Q: What does r2SCAN meta-GGA give for Ti4N5 (100) (space group I4/m, tetragonal)?
A: The work function is 4.30 eV.

Q: What does r2SCAN meta-GGA give for Fe2CuGe (space group F-43m)?
A: The E_form is 0.07 eV/atom.

Q: What does r2SCAN meta-GGA give for W4Tc (space group I4/m, tetragonal)?
A: The calculated density is 17.73 g cm⁻³, the formation energy with respect to competing phases is 30 meV atom⁻¹, the cohesive energy E_c is 7.60 eV/atom and the density of states at the Fermi energy is 0.66 per eV per atom.

Q: What does r2SCAN+rVV10 give for Au3IrOF4 (space group Cmme, orthorhombic) (remark: the magnetic order is undecided)?
A: The maximum atomic magnetic moment μ_max is 0.36 Bohr magnetons, the J_s is 0.07 T, the absolute spin polarisation at the Fermi level is 68 % and the energy of the lowest non-ferromagnetic order relative to the ferromagnetic state is 0.0 meV per magnetic atom.